When Sr₃P₄ (space group Fdd2) is calculated with r2SCAN+rVV10, the compression modulus is 48 GPa. We ran DFT (r2SCAN) on the (112̄) surface plane of La₂Ag₃Zn (space group Cm) and found that its surface energy γ is 0.87 J m-2. When Na₂Tl₄Pb₃ (space group C2/m) is calculated with Eliashberg theory (on r2SCAN's linear response, with PBEsol's spin-orbit correction) (remark: relaxed again into space group C2/m), the ξ0 (clean limit, r2SCAN + any SOC correction) is 107 nm, the λ⟨ω²⟩ is 29.8 meV² and the ω_log (r2SCAN, with any SOC correction) is 4.2 meV. We ran DFT (r2SCAN) on Ti4ZnIn3 (space group P4/mmm) and found that its site magnetic moment (max.) is 0.81 Bohr magnetons, its magnetization is 0.00 T, its modulus of the electron spin polarization P(EF) is 0.00 % and its energy gain of the FM state over the most stable alternative spin configuration is -7 meV per magnetic atom. When Ca₃FeRhO₆ (space group R3̄c) (gap: G0W0, wavelength: 193, period: 100, width: 30, height: 150) is calculated with Meep, on r2SCAN with the gap of VASP's G0W0 from r2SCAN, the wire-grid extinction ratio (ER) at λ = 193 nm is 49.4 dB and the wire-grid polarizer transmittance at 193 nm is 16 %. When Ba₃Hf₂O₇ (space group I4/mmm) is calculated with AMSET (on r2SCAN's bands), the electron mobility (μe) in the PD is 28.2 cm²/Vs and the mobility μp of holes in the photodiode material is 4.8 cm²/Vs. We ran hybrid DFT (HSE06) on LiZnInF₆ (space group P321) and found that its computed smallest direct band-gap energy Eg,dir is 6.59 eV. We ran r2SCAN, averaged at 300 K, over all directions on In₃Sb₅O₁₂ (space group I4̄3m) and found that its average effective mass of holes is 4.30 m0. When Tb₁₀In₃Bi₃ (space group P6̄2m) is calculated with r2SCAN, for the best-conducting or the mean polarisation (remark: above a zero of ε1 at 0.13 eV that is too damped to count), the lowest plasmon energy for the electric field along the most conductive direction or averaged over directions is 13.24 eV. When InSiTe₃ (space group R3̄) (wavelength: 980, thickness: 1500, diameter: 20, bias: 2, gap: HSE06, bands: hse06) is calculated with a photodiode's simulation (drift-diffusion, with HSE06's gap and carriers and r2SCAN+rVV10's spectrum), the photodiode 3 dB bandwidth is 5.56 GHz, the quantum efficiency at a wavelength of 980 nm is 22 %, the bandwidth-efficiency product is 1.24 GHz and the saturation current density J_sat is 1248.9 A/cm². We ran DFT (r2SCAN) on Sc3Se4 (space group R-3m) and found that its Drude plasma frequency for E ∥ a is 2.86 eV, its plasma frequency ωp along b is 2.86 eV and its intraband plasma frequency for c-axis polarisation is 0.41 eV. We ran DFT (r2SCAN) on hafnia (space group P3̄m1) and found that its E_f is -3.51 eV/atom. Experimentally, HfO2 (monoclinic, P21/c) has a formation enthalpy of -1145 kJ/mol. When barium magnesium fluoride (space group Cmc2₁) is calculated with r2SCAN+rVV10, the E_f is -4.08 eV/atom. When Zn₃BeTe₄ (space group P4̄3m) is calculated with hybrid DFT (HSE06), the phonon thermal conductivity along a at room temperature from the BTE with HSE06 force constants is 15.04 W/m·K, the BTE-calculated LTC along the b axis at room temperature using HSE06 is 15.04 W/m·K, the lattice thermal cond. κ_latt ∥ c (T = 300 K, HSE06, Boltzmann eq.) is 15.04 W/m·K, the mean free path above which phonons carry half of the heat at room temperature (Boltzmann transport, HSE06) is 203.5 nm, the κL,avg (300 K, isotopically pure, BTE, HSE06) is 15.84 W/m·K and the HSE06-BTE ratio of four-phonon to total scattering for heat-conducting modes at room temperature is 14.1 %. When Hg₄In₅Te (space group R3̄m) is calculated with r2SCAN+rVV10, the computed energy gap is 0.00 eV. We ran hybrid DFT (HSE06) on ordered ZnSe₀.₂₅S₀.₇₅ (space group R3m) and found that its computed energy gap is 2.64 eV. We ran r2SCAN+rVV10 on AuSbAs (space group P2₁3) and found that its compression modulus is 95 GPa. We ran DD-RSH-CAM with spin-orbit coupling on Ga₅As₃S₃ (space group Cm) and found that its computed energy gap is 2.50 eV. When Mg2MnF6 (space group P42/mnm) is calculated with r2SCAN+U, the compression modulus is 102 GPa. When Ca₃Cu₂Ge₃ (space group Cmcm) is calculated with DFT (r2SCAN), the second-highest principal plasma energy divided by the highest is 0.68, the solar-weighted absorptance of a planar surface is 52 %, the luminous transmittance in daylight (10 nm film) is 26 %, the negative of the ratio of the real to the imaginary part of the permittivity at 633 nm is 0.00, the power reflection coefficient at 633 nm is 47 % and the polarised reflectance contrast ΔR at 633 nm is 8 points. We ran DFT (r2SCAN) on Pr3Mg2Ga9 (space group Immm) and found that its compression modulus is 70 GPa. We ran r2SCAN+rVV10 on the (001) surface plane of Y₅MgTe₄ (space group I4/m) and found that its surface energy γ is 0.67 J m-2. We ran r2SCAN+rVV10 on ZrNi₂Be₃ (space group P6/mmm) and found that its minimum optical phonon frequency at q = 0 is 201 cm⁻¹ and its maximum zone-center phonon frequency without the nonanalytic correction is 625 cm⁻¹. We ran r2SCAN, from the optical spectrum on FeRh₄Si₂ (space group R3̄m) and found that its Drude plasma energy ħω_p is 4.14 eV.